## CaLi2O2 (P-3m1, no. 164)
r2SCAN results
density ρ: 2.74 g/cm^3
E_hull (compound itself excluded from the hull): 26 meV atom⁻¹
E_coh: 4.63 eV per atom